Simulation summary

According to r2SCAN+rVV10, Sb2Te3 (space group Pnma, No. 62) has a mass density of 6.23 g/cm³, an E_coh of 2.56 eV per atom and a total DOS at the Fermi energy of 0.18 per eV per atom. When Sb2Te3 (R-3m) is measured, the density is 6.5 g/cm³ (300 K) and the cohesive energy is 2.53 eV per atom (heats of formation).
According to r²SCAN, La3Sc2Ga3O12 (space group Ia-3d) (temperature: 300) has a lattice thermal conductivity along the most conductive direction at 300 K (BTE, r2SCAN) of 6.78 W/mK, a mean κ_lat at 300 K with no phonon–isotope scattering (r2SCAN phonon BTE) of 6.82 W/mK, a four-phonon scattering rate of heat-carrying phonons normalized to their total rate at 300 K (Boltzmann equation, r2SCAN functional) of 3.1 %, a mean free path above which phonons carry half of the heat at 300 K (Boltzmann transport, r²SCAN) of 184.7 nm, an a-axis lattice thermal conductivity at 300 K (r2SCAN, phonon BTE) of 6.78 W/mK and a phonon thermal conductivity along b at 300 K from r²SCAN Boltzmann transport calculations of 6.78 W/mK.
According to r2SCAN+U, Fe2F9 (space group R32, No. 155) (remark: the magnetic order is undecided) has a net magnetization of 0.6 μB per atom.
At the AMSET without the carriers' screening of phonons (r2SCAN's bands fitted to HSE06's, with spin-orbit coupling) level, CsCu2NbTe4 (space group C2, No. 5) (temperature: 300, bands: hse06, carriers: electrons, doping: 19) shows an n-type Seebeck coefficient S (10¹⁹ cm⁻³, 300 K, AMSET) of -450 uV/K, a peak n-type thermoelectric power factor S²σ at 300 K from AMSET of 4.8 μW/(cm K²), a peak n-type thermoelectric power factor S²σ at 300 K along the most favorable axis, from AMSET of 11.3 μW/(cm K²), a ratio of the maximum n-type power factor along the best axis to the worst-axis power factor at the same carrier concentration (AMSET, 300 K) of 8.1 and a maximum figure of merit zT under electron doping at 300 K using an assumed lattice thermal conductivity of 0.13.
According to HSE, Li2AuAlAs2 (space group Pna21) has a cell volume per atom of 18 Å³/atom.
At the r2SCAN+DMFT at 600 K with no U on the anions level, YRuWO6 (space group Pna2_1, No. 33) (double counting: following, bands: r2scan, kelvin: 600, wavelength: 633) (remark: as a metal, which may be false) shows a paramagnetic-phase gap from DMFT optics of 0.0 eV, a DMFT-calculated reflectivity R at λ = 633 nm of 23 %, a DMFT-calculated linear absorption coefficient for 633 nm light of 6.2 per μm, a DMFT optical spectral weight below 0.5 eV relative to band theory of 20 %, a DMFT solar absorptance of a flat metal surface of 79 % and a DMFT luminous transmittance of a 10 nm thick metallic film of 69 %.
According to r2SCAN+U, CuAlF5 (space group C2/c, No. 15) has a formation energy of -3.0 eV per atom.
According to GGA-PBEsol, Na2Al4O7 (space group P-1) has a net magnetization of 0.0 μB per atom.
At the r2SCAN+U level, Nb7V2O10 (space group P4/mmm, No. 123) shows a mass density of 6.73 g/cm³, a decomposition energy ΔEd (compound minus competing phases) of 36 meV per atom and a total DOS at the Fermi energy of 0.34 per eV per atom.
According to r²SCAN, (NH4)4NbW3O12 (space group I-4m2, No. 119) has a modulus of rigidity of 127 GPa and an elastic modulus of 318 GPa.
According to r²SCAN, LiMn3Ge2Te6 (space group C2/m, No. 12) has a modulus of rigidity of 29 GPa and an elastic modulus of 72 GPa.
According to r2SCAN+rVV10, In(SeO3)Cl (space group Pnma) has a calculated minimum direct energy gap of 3.28 eV.
At the r2SCAN+rVV10 level, BiInSe3 (space group R3m) shows a net magnetization of 0.0 μB per atom.
At the r2SCAN+rVV10 level, TlSbTeO6 (space group Imma, No. 74) shows a modulus of rigidity of 86 GPa and an elastic modulus of 213 GPa.
At the r²SCAN level, CaC (space group Immm) shows a cell volume per atom of 17 Å³/atom.
According to r²SCAN, Ir4Pt4BeSi3 (space group P-43m, No. 215) has a formation energy of -0.6 eV per atom.